DFT results

At the r2SCAN with a full core hole level, the O atom (of those within 4 Å) whose 1s level changes most at an O vacancy (charge 0) in a-InGaZnO (In:Ga:Zn = 3:1:2) (remark: such values missed their lab check; a learned potential made the glass; some sites may ionize in a larger cell; some sites include a lasting rearrangement of the glass) shows an average shift in the center of gravity of the O K-edge absorption spectrum relative to the same atom without the defect (14 sites) of -0.08 eV, a ΔE_centroid (O K-edge XAS, same atom with defect minus without, min over 14 sites) of -0.43 eV, a ΔE_centroid (O K-edge XAS, same atom with defect minus without, max over 14 sites) of 0.33 eV and a 1σ width of the distribution of O K-edge absorption centroid shifts over 14 sites of 0.23 eV.